Simulation summary

| Formula | Symmetry | Case | Theory | Tensile surface stress averaged over directions [N/m] |
|---|---|---|---|---|
| ZrFe4Si2 (010) | Pnnm | terminated by a half layer of Zr, with Fe beneath | r2SCAN meta-GGA | 0.9 |
| LiN3 (lithium azide) | C2/m | (11-1) slab, N-terminated, with LiN beneath | r2SCAN meta-GGA | 0.3 |
| Hf2Ni3Si4 (101) | Cmce | Hf-terminated, with Si beneath | r2SCAN meta-GGA | 3.0 |
| CuMn2O4 (copper manganite) | I4_1/amd | (110) slab, terminated by a half layer of Cu, with 2 O beneath | r2SCAN meta-GGA | 1.3 |
| Ba3Ru2O9 (10-11) | R-3c | terminated by O (out of BaO2), with BaO (out of BaO2) and O beneath | r2SCAN meta-GGA | 0.6 |
| SrHgGeSe4 | Ama2 | (110) surface, ending in 2 Se over 2 Se and Hg | r2SCAN+rVV10 | 0.7 |
| Mn2CoAl3 (103) | P4/mmm | MnAl-terminated, with CoAl beneath | r2SCAN meta-GGA | 0.8 |
| BaReH9 (barium nonahydridorhenate) | P6_3/mmc | (11-24) slab, terminated by a half layer of H, with H, a half layer of H, a half layer of H and BaReH beneath | r2SCAN meta-GGA | 0.4 |
| Co5Si (102) | Pmmn | Co5Si-terminated, with Co5Si beneath | r2SCAN meta-GGA | 3.7 |
| Sr2ZnBiN (10-1) | P2_1/m | Bi-terminated, with Sr beneath | r2SCAN+rVV10 | 0.2 |
| La2SbN (101) | P4/nmm | Sb-terminated, with La beneath | r2SCAN+rVV10 | 1.4 |
| ScMgGa2 (110) | P4/mmm | terminated by a half layer of Ga, with ScMg beneath | r2SCAN meta-GGA | 0.4 |
| Bi2Mg4O9 | P-3c1 | (01-11) surface, ending in O over Mg and O | r2SCAN meta-GGA | -0.1 |
| Ba3As14 (010) | P2_1/c | terminated by a half layer of BaAs2, with As, As, As, Ba, As, 2 As, 2 As, As, Ba, As, As, As and BaAs2 beneath | r2SCAN+rVV10 | 0.0 |
| Zr2Ta3Ir | P63/mmc | (0001) surface, ending in half a plane of Ir over Zr | r2SCAN meta-GGA | 2.4 |
| BaCuP2O7 | P-1 | (010) surface, ending in 2 O over Cu | r2SCAN meta-GGA | 0.4 |
| Ba3LaIrO6 (11-20) | R-3c | terminated by 2 Ba, with 2 O beneath | r2SCAN meta-GGA | 0.9 |
| CaCr2P2 | I4/mmm | (001) surface, ending in half a plane of Ca over P | r2SCAN meta-GGA | 0.7 |
| TiPdGe (001) | Pnma | Pd-terminated, with Ge beneath | r2SCAN meta-GGA | 2.6 |
| Pd5AlGe | P4/mmm | (001) surface, ending in half a plane of Ge over 2 Pd | r2SCAN meta-GGA | 0.1 |
| Ba3NiNb2O9 (barium nickel niobate) | P-3m1 | (01-12) slab, terminated by a half layer of O, with Ba beneath | r2SCAN+U | 0.8 |
| Ni2FeSe4 (20-1) | C2/m | Se-terminated, with Ni beneath | r2SCAN meta-GGA | 1.4 |
| LaCuTeS (010) | P2_1/c | S-terminated, with Cu beneath | r2SCAN meta-GGA | 0.6 |
| ScGa2 | Imma | (001) surface, ending in Sc over 2 Ga | r2SCAN meta-GGA | 0.9 |
| EuAuIn4 (001) | Cmcm | terminated by a half layer of In, with In and EuAuIn beneath | r2SCAN meta-GGA | 0.7 |
| UFe3B2 (11-20) | P6/mmm | terminated by a half layer of Fe, with UFeB2 beneath | r2SCAN meta-GGA | 1.2 |
| Cd2BeO3 (110) | Cmc2_1 | O-terminated, with CdBeO beneath | r2SCAN meta-GGA | -1.0 |
| CeOs4B4 (110) | P4_2/n | terminated by a half layer of Ce, with B beneath | r2SCAN meta-GGA | 1.1 |
| Sr3AlSb3 (001) | Cmce | Sr-terminated, with 2 Sr beneath | r2SCAN+rVV10 | 0.6 |
| Ni3Sn2 | Pnma | (001) surface, ending in Sn over 3 Ni | r2SCAN meta-GGA | 1.7 |
| Y2Mo3Si4 | P21/c | (001) surface, ending in half a plane of Mo over Y | r2SCAN meta-GGA | 2.2 |
| Pd3Pb2Se2 | R-3m | (0001) surface, ending in half a plane of Pb over Se | r2SCAN meta-GGA | 0.7 |